Compound & Symmetry & Functional & DOS(E_F) (with SOC) [per eV per atom] \\
\hline
NiPt₅Se₁₂ & #12 & r2SCAN+rVV10 & 0.13 \\
Ba₃Pt₂Zn₄ & #12 & DFT (r2SCAN) & 0.66 \\
MgRh₂Sb & #123 & DFT (r2SCAN) & 0.31 \\
CuMnFeTe₃ & #11 & r2SCAN+rVV10 & 0.35 \\